Calculated properties

C13H17Cl2NO in P21 was studied in r²SCAN+rVV10, where its density of states effective mass for electrons equals 12 m₀, its effective conduction band density of states (300 K) equals 9.9e+20 cm^-3, its energy offset of the second conduction band from the first equals 0.00 eV, its hole effective mass m$_h$* equals 11 m₀, its density-of-states mass m$_d$* for holes equals 13 m₀ and its effective DOS N$_v$ (T = 300 K) equals 1.1e+21 cm^-3.
Within r²SCAN+rVV10, KLuSe$_2$ in R-3m, #166 is found to have a density of states effective mass for electrons of 1.3 m₀, an effective conduction band density of states (300 K) of 3.9e+19 cm^-3, an energy offset of the second conduction band from the first of 2.38 eV, a hole effective mass m$_h$* of 0.65 m₀, a density-of-states mass m$_d$* for holes of 1.3 m₀ and an effective DOS N$_v$ (T = 300 K) of 3.8e+19 cm^-3.
Ag2S2O7 in P-1 was studied in r²SCAN, where its density of states effective mass for electrons equals 0.50 m₀, its effective conduction band density of states (300 K) equals 9e+18 cm^-3, its energy offset of the second conduction band from the first equals 2.06 eV, its hole effective mass m$_h$* equals 3.0 m₀, its density-of-states mass m$_d$* for holes equals 3.6 m₀ and its effective DOS N$_v$ (T = 300 K) equals 1.7e+20 cm^-3.
Tc2O7 in Pbca was studied in r²SCAN+rVV10, where its density of states effective mass for electrons equals 4.6 m₀, its effective conduction band density of states (300 K) equals 2.5e+20 cm^-3, its energy offset of the second conduction band from the first equals 0.00 eV, its hole effective mass m$_h$* equals 2.9 m₀, its density-of-states mass m$_d$* for holes equals 4.6 m₀ and its effective DOS N$_v$ (T = 300 K) equals 2.5e+20 cm^-3.
Cs$_2$U$_3$ReO$_{12}$ in R-3m, #166 was studied in r²SCAN+U, where its density of states effective mass for electrons equals 9.5 m₀, its effective conduction band density of states (300 K) equals 7.3e+20 cm^-3, its energy separation to the next conduction band of the same spin equals 0.00 eV, its hole effective mass m$_h$* equals 44 m₀, its density-of-states mass m$_d$* for holes equals 18 m₀ and its effective DOS N$_v$ (T = 300 K) equals 2e+21 cm^-3.
Ca$_2$SnVO$_6$ in P2$_1$/c, #14 was studied in r²SCAN+U, where its density of states effective mass for electrons equals 5.6 m₀, its effective conduction band density of states (300 K) equals 3.4e+20 cm^-3, its energy separation to the next conduction band of the same spin equals 0.00 eV, its separation between the spin-up and spin-down conduction band minima equals 0.69 eV, its hole effective mass m$_h$* equals 5.8 m₀ and its density-of-states mass m$_d$* for holes equals 5.6 m₀.
Within r²SCAN+rVV10, C11H10N2O6 in P-1 is found to have a density of states effective mass for electrons of 15 m₀, an effective conduction band density of states (300 K) of 1.4e+21 cm^-3, an energy offset of the second conduction band from the first of 0.10 eV, a density-of-states mass m$_d$* for holes of 18 m₀, an effective DOS N$_v$ (T = 300 K) of 1.8e+21 cm^-3 and a ΔE(VB1–VB2) of 0.05 eV.
RbTi2Cl6 in C2/m was studied in r²SCAN+U+rVV10, where its density of states effective mass for electrons equals 3.6 m₀, its effective conduction band density of states (300 K) equals 1.7e+20 cm^-3, its energy separation to the next conduction band of the same spin equals 0.76 eV, its separation between the spin-up and spin-down conduction band minima equals 1.55 eV, its hole effective mass m$_h$* equals 6.3 m₀ and its density-of-states mass m$_d$* for holes equals 9.1 m₀.
Tl$_2$SrTe$_2$ in R-3m, #166 was studied in r²SCAN+rVV10, where its density of states effective mass for electrons equals 1.3 m₀, its effective conduction band density of states (300 K) equals 3.5e+19 cm^-3, its energy offset of the second conduction band from the first equals 0.45 eV, its hole effective mass m$_h$* equals 0.32 m₀, its density-of-states mass m$_d$* for holes equals 0.31 m₀ and its effective DOS N$_v$ (T = 300 K) equals 4.4e+18 cm^-3.
Tl$_2$TbBiS$_4$ in P2/m, #10 was studied in r²SCAN+rVV10, where its density of states effective mass for electrons equals 0.30 m₀, its effective conduction band density of states (300 K) equals 4.2e+18 cm^-3, its energy offset of the second conduction band from the first equals 0.42 eV, its hole effective mass m$_h$* equals 0.45 m₀, its density-of-states mass m$_d$* for holes equals 0.46 m₀ and its effective DOS N$_v$ (T = 300 K) equals 7.9e+18 cm^-3.
Within r²SCAN+rVV10, α-elemental nitrogen in Pa-3, #205 is found to have a density of states effective mass for electrons of 3.7 m₀, an effective conduction band density of states (300 K) of 1.8e+20 cm^-3, an energy offset of the second conduction band from the first of 0.00 eV, a hole effective mass m$_h$* of 12 m₀, a density-of-states mass m$_d$* for holes of 32 m₀ and an effective DOS N$_v$ (T = 300 K) of 4.4e+21 cm^-3.
Within r²SCAN+rVV10, Rb$_3$TlPu$_2$Se$_6$ in C2/m, #12 is found to have a density of states effective mass for electrons of 8.8 m₀, an effective conduction band density of states (300 K) of 6.6e+20 cm^-3, an energy separation to the next conduction band of the same spin of 0.00 eV, a separation between the spin-up and spin-down conduction band minima of 1.50 eV, a hole effective mass m$_h$* of 2.2 m₀ and a density-of-states mass m$_d$* for holes of 2.6 m₀.
Fr$_2$SnCl$_6$ in Fm-3m, #225 was studied in r²SCAN+rVV10, where its density of states effective mass for electrons equals 0.59 m₀, its effective conduction band density of states (300 K) equals 1.1e+19 cm^-3, its energy offset of the second conduction band from the first equals 3.51 eV, its hole effective mass m$_h$* equals 3.0 m₀, its density-of-states mass m$_d$* for holes equals 10 m₀ and its effective DOS N$_v$ (T = 300 K) equals 8.4e+20 cm^-3.
silver metasilicate (Ag$_2$SiO$_3$) in P2$_1$2$_1$2$_1$, #19 was studied in r²SCAN, where its density of states effective mass for electrons equals 0.51 m₀, its effective conduction band density of states (300 K) equals 9.1e+18 cm^-3, its energy offset of the second conduction band from the first equals 1.44 eV, its hole effective mass m$_h$* equals 2.7 m₀, its density-of-states mass m$_d$* for holes equals 3.7 m₀ and its effective DOS N$_v$ (T = 300 K) equals 1.8e+20 cm^-3.
NaAlVCl$_6$ in P-31c, #163 was studied in r²SCAN+U, where its density of states effective mass for electrons equals 15 m₀, its effective conduction band density of states (300 K) equals 1.5e+21 cm^-3, its energy separation to the next conduction band of the same spin equals 0.00 eV, its hole effective mass m$_h$* equals 23 m₀, its density-of-states mass m$_d$* for holes equals 15 m₀ and its effective DOS N$_v$ (T = 300 K) equals 1.4e+21 cm^-3.
C$_3$H$_6$BiI$_2$NS$_2$ in C2/c, #15 was studied in r²SCAN+rVV10, where its density of states effective mass for electrons equals 5.4 m₀, its effective conduction band density of states (300 K) equals 3.1e+20 cm^-3, its energy offset of the second conduction band from the first equals 0.11 eV, its hole effective mass m$_h$* equals 4.7 m₀, its density-of-states mass m$_d$* for holes equals 6.1 m₀ and its effective DOS N$_v$ (T = 300 K) equals 3.8e+20 cm^-3.
Within r²SCAN, perovskite GdRhO$_3$ is found to have a density of states effective mass for electrons of 7.2 m₀, an effective conduction band density of states (300 K) of 4.8e+20 cm^-3, an energy separation to the next conduction band of the same spin of 0.00 eV, a hole effective mass m$_h$* of 2.4 m₀, a density-of-states mass m$_d$* for holes of 2.4 m₀ and an effective DOS N$_v$ (T = 300 K) of 9.2e+19 cm^-3.
BaHg2F6 in P-31m was studied in r²SCAN, where its density of states effective mass for electrons equals 0.65 m₀, its effective conduction band density of states (300 K) equals 1.3e+19 cm^-3, its energy offset of the second conduction band from the first equals 3.00 eV, its hole effective mass m$_h$* equals 8.7 m₀, its density-of-states mass m$_d$* for holes equals 11 m₀ and its effective DOS N$_v$ (T = 300 K) equals 9.7e+20 cm^-3.
Within r²SCAN+U, Sr$_3$Fe$_2$IrO$_9$ in C2/m, #12 is found to have a density of states effective mass for electrons of 2.4 m₀, an effective conduction band density of states (300 K) of 9.1e+19 cm^-3, an energy separation to the next conduction band of the same spin of 0.31 eV, a hole effective mass m$_h$* of 2.6 m₀, a density-of-states mass m$_d$* for holes of 2.7 m₀ and an effective DOS N$_v$ (T = 300 K) of 1.1e+20 cm^-3.
Within r²SCAN, Ba$_2$TiPoO$_6$ in Fm-3m, #225 is found to have a density of states effective mass for electrons of 4.4 m₀, an effective conduction band density of states (300 K) of 2.3e+20 cm^-3, an energy offset of the second conduction band from the first of 0.10 eV, a hole effective mass m$_h$* of 0.43 m₀, a density-of-states mass m$_d$* for holes of 1.1 m₀ and an effective DOS N$_v$ (T = 300 K) of 2.8e+19 cm^-3.
Within r²SCAN, NaSr4F10 in C2/m is found to have a density of states effective mass for electrons of 10 m₀, an effective conduction band density of states (300 K) of 8e+20 cm^-3, a hole effective mass m$_h$* of 7.3 m₀, a density-of-states mass m$_d$* for holes of 7.2 m₀, an effective DOS N$_v$ (T = 300 K) of 4.8e+20 cm^-3 and a separation of the two highest valence bands in the VBM spin channel of 0.00 eV.
C$_4$H$_9$CdCl$_3$N$_2$O in P2$_1$/c, #14 was studied in r²SCAN+rVV10, where its density of states effective mass for electrons equals 0.88 m₀, its effective conduction band density of states (300 K) equals 2.1e+19 cm^-3, its energy offset of the second conduction band from the first equals 0.07 eV, its hole effective mass m$_h$* equals 6.7 m₀, its density-of-states mass m$_d$* for holes equals 11 m₀ and its effective DOS N$_v$ (T = 300 K) equals 9.4e+20 cm^-3.
Rb2KOsO4 in I4/mmm was studied in r²SCAN, where its density of states effective mass for electrons equals 8.1 m₀, its effective conduction band density of states (300 K) equals 5.8e+20 cm^-3, its energy separation to the next conduction band of the same spin equals 0.21 eV, its hole effective mass m$_h$* equals 27 m₀, its density-of-states mass m$_d$* for holes equals 19 m₀ and its effective DOS N$_v$ (T = 300 K) equals 2.1e+21 cm^-3.
KCeON in R3m, #160 was studied in r²SCAN, where its density of states effective mass for electrons equals 16 m₀, its effective conduction band density of states (300 K) equals 1.6e+21 cm^-3, its energy offset of the second conduction band from the first equals 0.20 eV, its hole effective mass m$_h$* equals 3.3 m₀, its density-of-states mass m$_d$* for holes equals 12 m₀ and its effective DOS N$_v$ (T = 300 K) equals 1e+21 cm^-3.